Computed values

formula	symmetry	system	functional	remark	result
Ca2CuNiSi4	Imm2	-	PBEsol	-	formation energy per atom -0.48 eV/atom
rhombohedral Mg3ZnGe2O8	R-3m, No. 166	-	HSE06	doubtful: it includes the strain energy of another functional's geometry	formation energy per atom -2.26 eV/atom
orthorhombic InGaBAs3	Imm2, No. 44	point defect Cd_In, 1 of 5 replaced	PBEsol	doubtful	total spin magnetic moment of the cell 0.368 μ_B; maximum spin magnetic moment on a single atom 0.035 μ_B
orthorhombic Ti4MoSi3	Cmmm, No. 65	point defect Si_Mo^0, pure-element reservoirs, 32-atom supercell	HSE06	doubtful: it includes the strain energy of another functional's geometry	formation energy 0.77 eV
hexagonal Al3As2Sb (10-10)	P63mc, No. 186	7.1 Å thick film	WC	doubtful: it includes the strain energy of another functional's geometry	γ_surf 0.60 J m-2
AuCu2	I41/amd	-	HSE06	doubtful: it includes the strain energy of another functional's geometry	formation energy per atom -0.07 eV/atom
Sr4Hf4O11	Pmm2	-	PBEsol	-	cell volume per atom 14.2 Å³ per atom
tetragonal ScHfIr2 (100)	I4/mmm, No. 139	6.6 Å thick film	optB88-vdW	-	D(E) averaged from about 0.2 eV below to about 0.2 eV above EF 0.602 states/eV per atom
orthorhombic tungsten diarsenide (010)	Cmc21, No. 36	11.7 Å thick film	r2SCAN	-	workfunction 4.90 eV
tetragonal HfZrNi2Ge4	P4mm, No. 99	point defect W_Zr, 1 of 4 replaced	MACE-MPA-0 (machine-learned potential)	-	substitution energy E_sub 2.73 eV
SrAs	Immm	(100) surface, 11.4 Å film	r2SCAN	-	CBM depth below vacuum 2.83 eV
tetragonal SrPd2Au4	I4/mmm, No. 139	-	r2SCAN	-	D(E) averaged from about 0.2 eV below to about 0.2 eV above EF 0.328 states/eV per atom
rhombohedral SrAl (11-20)	R-3m, No. 166	8.9 Å thick film	PBEsol	-	workfunction 3.21 eV
CaZnIn4	-	(110) film, about 13 Å thick (on the ordered crystal's own axes), with Sr for the outermost Ca	PBEsol	doubtful	D(E) averaged from about 0.2 eV below to about 0.2 eV above EF 0.397 states/eV per atom
orthorhombic Pd8AuSn2	Immm, No. 71	-	PBEsol	-	lowest ω_opt(Γ) (< 0 if imaginary) 62.21 cm⁻¹
hexagonal IrSb	P63/mmc, No. 194	-	r2SCAN	-	D(E) averaged from about 0.4 eV below to about 0.4 eV above EF 0.458 states/eV per atom
rhombohedral Cs5AuAsP	R3m, No. 160	-	PBEsol	doubtful	average ε∞ 7.929; direction-averaged n(0) 2.816
rhombohedral Zn2In2O5 (11-20)	R3m, No. 160	5.2 Å thick film	HSE06	-	CBM depth below vacuum 4.04 eV
orthorhombic Ba2CuGe3	Fmmm, No. 69	point defect V_Ba^0 (next to 2 Cu and 10 Ge), pure-element reservoirs, 24-atom supercell	PBEsol	-	formation energy 3.43 eV
hexagonal TaW3N4 (11-20)	P-6m2, No. 187	7.2 Å thick film	PET-OMat-S (machine-learned potential)	-	γ_surf 1.86 J m-2
Cr4InAlC2	P-6m2	-	MACE-MPA-0 (machine-learned potential)	-	elastic stiffness c44 85.25 GPa; polycrystalline Poisson's ratio ν (Hill average) 0.263; longitudinal sound speed in the polycrystalline material 6.509 km s⁻¹; transverse sound velocity vt of the polycrystalline aggregate 3.691 km s⁻¹; elastic Debye temperature θD 535.2 K
tetragonal Sr2CuO2ClBr (100)	I4mm, No. 107	7.9 Å thick film	r2SCAN	-	γ_surf 0.85 J m-2
rhombohedral VSe2H	R3m, No. 160	-	r2SCAN+D3(BJ)	-	lattice parameter a 3.238 Å; unit-cell edge length c 19.70 Å; ρ_calc 5.847 g/cm^3; ⟨dNN⟩ 2.189 Å; mean interlayer distance 6.565 Å
orthorhombic Ga2SSe2	Imm2, No. 44	point defect Se_S^0, simulation box of 45 atoms	DSH	-	calculated largest spacing between adjacent energy levels near the Fermi level 2.719 eV; calculated energy gap between occupied and unoccupied states 2.719 eV